With r²SCAN+rVV10, we obtain for the reaction C2H5* → H* + C2H4(g) (β-hydride elimination; the group's β H atom goes to a surface Ga atom that is two bonds from its site) at two bonded surface atoms (Ga-C2H5 and N-H) on otherwise clean GaN(10-10) (1.32 nm² cell) (remark: not checked against measurements) a reaction energy ΔE_r to the isolated products of 2.28 eV, a ΔE_rxn (adsorbed products, before desorption) of 1.33 eV and an energy needed to release the adsorbed product into the gas phase of 0.94 eV.
Calculations on Sn substituting for Ru at the Σ3 (112)[1-10] symmetric tilt grain boundary in CsCl-type RuAl (2.29 solute atoms per nm²) with LAK + Landauer transport (remark: the same calculation in r2SCAN missed its lab check on pure metals' clean boundaries; may not be converged) yield an impurity-induced excess boundary resistance (resistance × area) of 0.581 fΩ m², a specific resistance of 1.28 fΩ m², a mean electron reflection probability of 63.6 % and a Landauer conductance per unit cross-sectional area of 0.4973 ×10¹⁵ S/m².
Calculations on Ni interstitial migration in cubic N1 Zr1 (#225) with optB86b-vdW on r²SCAN geometries (remark: not checked against measurements) yield a migration barrier in all three dimensions of 0.50 eV and a highest saddle-point energy along the Ni diffusion path relative to bulk Ni of 6.26 eV.
Calculations on an ordered monolayer of the silanetriol C8H20O3Si (O-H* + R-Si(OH)3 → O-Si(OH)2R* + H2O, R = octyl) on OH/NH-terminated β-Si3N4(0001) (6.0 and 6.0 nm⁻², respectively) (2 molecules per nm², 1 per cell) with rev-vdW-DF2 (remark: this kind of calculation missed its lab check; such changes were mostly too negative; the silanes aren't cross-linked) yield a ΔWF upon coating (vacuum-level offset, band bending not included) of -0.81 eV.
Calculations on one impact of a neutral 15 eV Ar atom on amorphous SiO2 with 1.4 free OH per nm² (incident along the normal, aimed at a point 0.1 Å from the highest Si atom, on a line that passes 1.28 Å from O at the top and 1.96 Å from H 0.1 Å above the top, slab at 0 K, depths below the host's highest atom, negative above it) with r²SCAN molecular dynamics (remark: one trajectory, not a mean; a learned potential made the glass) yield a PE gain (t = 1.3 fs) of -0.02 eV, a PE gain (t = 8.8 fs) of 0.11 eV, a PE gain (t = 16.3 fs) of 1.13 eV, a PE gain (t = 25.3 fs) of 4.33 eV, a PE gain (t = 35.8 fs) of 7.45 eV and a PE gain (t = 40.3 fs) of 7.95 eV.
With dielectric-dependent range-separated hybrid r²SCAN, we obtain for intralayer interstitial O in free-standing monolayer WSe2 (2H phase) (remark: a charge is only barely stable; such values missed their lab check) an ε(−/0) − E_v of 2.54 eV, an E_c − ε(−/0) of 0.04 eV and a (0/-1) charge transition level relative to the vacuum level of -3.23 eV.
With HSE06 ΔSCF on r²SCAN geometries, we obtain for the vacancy–H complex (V_Ge–H_i) in diamond-cubic Ge (#227) (at the measured lattice, charge -3, atom: Ge with 4 Ge at 2.49 to 3.18 Å, 2.0 Å from the defect) (remark: such values missed their lab check; one k-point can split like atoms by about 0.3 eV) a Ge 2p binding energy shift with respect to the pristine bulk of -1.26 eV.
With harmonic transition-state theory on rev-vdW-DF2, we obtain for the reaction MoO2Cl* → MoOCl* + O* on Si-terminated Mo5Si3(110) (remark: this method missed its lab check on barriers; the saddle has no imaginary mode on a rigid slab) a log10 of the forward rate constant in s⁻¹ at 200 °C of 9.6, a log10 of the forward rate constant in s⁻¹ at 300 °C of 10.4, a log10 of the forward rate constant in s⁻¹ at 400 °C of 10.9 and a log10 of the reverse rate constant in s⁻¹ at 300 °C, per site at unit coverages of 7.2.
With DFT-r2SCAN, we obtain for a Ga atom (bonded to 5 O; 3.50 Å from the defect) at interstitial H (charge -1; as H on metal; nearest metals In at 1.9 Å, In at 2.0 Å, Zn at 2.5 Å, Ga at 2.7 Å and Zn at 3.1 Å) in amorphous oxide with a metal composition of In:Ga:Zn = 2:2:1 (remark: such values missed their lab check; a learned potential made the glass; usually not the lowest form at this charge; includes a lasting rearrangement of the glass; the sign means little, as η is near 1) a NQCC C_Q for Ga-71 of 13.2 MHz and an EFG asymmetry parameter η of 0.95.
With r²SCAN+rVV10//rev-vdW-DF2, we obtain for the step H2O* + Cl* → HCl* + OH* on the Al-terminated (001) facet of the θ phase of CuAl2 (remark: not checked against measurements) a reaction energy at infinite separation of the adsorbed species of 0.37 eV.
Calculations on the gas-phase reaction POCl3 + NH3 → POCl2(NH2) + HCl with ωB97M-V//PBE0-D3(BJ) (remark: not checked against measurements) yield a heat of reaction at 298 K (ΔH, negative if exothermic) of -26.5 kJ mol⁻¹, a ΔG_r at 298 K and 1 bar of -30 kJ mol⁻¹, a ΔG_r at 500 K and 1 bar of -32 kJ mol⁻¹ and a ΔG_r at 700 K and 1 bar of -35 kJ mol⁻¹.
Calculations on the O–H complex (O_As–H_i) in zinc-blende AlAs (#216) (in its lowest form at each charge) with DD-r²SCAN (remark: not checked against measurements) yield a P_min (q = +2, E_F at VBM), lowest principal value of the elastic dipole tensor P_ij (P > 0 for expansion) of -4.6 eV, an intermediate principal value of the elastic dipole tensor (positive = expansive) for charge state +2, Fermi level at the VBM of 4.0 eV and a maximum eigenvalue of the elastic dipole tensor P_ij for q = +2 and E_F = E_VBM (positive = expansive) of 5.3 eV.